Computed values

cobalt gold silicide CoAu7Si2 (#139), at the lattice parameters of CoPt7Si2
functional: PBEsol+DMFT
largest screened d-shell local moment in the paramagnetic phase: 1.835 Bohr magnetons
largest unscreened (instantaneous) d-shell local moment: 1.933 Bohr magnetons